With transition-state theory on optB88-vdW//r2SCAN+rVV10 (no better than guessing on published processes), we obtain for the initial uptake of tricarbonyl(cycloheptatriene)molybdenum after the inhibitor butanal (100 Pa; a full layer wherever it stays) on TiN(100) (bare) versus OH-terminated a-SiO2 at 4.1 per nm² (precursor at 10 Pa) (remark: r2SCAN+rVV10 missed its lab check on sticking probabilities; first steps on ideal surfaces, not a film's selectivity; one patch of a glass that a learned potential made; the limits are for a further step that takes 1 s or no time; the slab has a lower form; this approach missed its lab check on selectivity; uptake on SiO2 may be too low; uptake on TiN(100) may be too low) a lower bound of log10 of the TiN(100)-to-SiO2 uptake-rate ratio at 150 °C of -34.6, a lower bound of log10 of the TiN(100)-to-SiO2 uptake-rate ratio at 250 °C of -26.5, a lower bound of log10 of the TiN(100)-to-SiO2 uptake-rate ratio at 350 °C of -22.6, an upper estimate of the log10 relative uptake rate, TiN (100) versus SiO2, at 150 °C of -30.9, an upper estimate of the log10 relative uptake rate, TiN (100) versus SiO2, at 250 °C of -22.9 and an upper estimate of the log10 relative uptake rate, TiN (100) versus SiO2, at 350 °C of -17.5.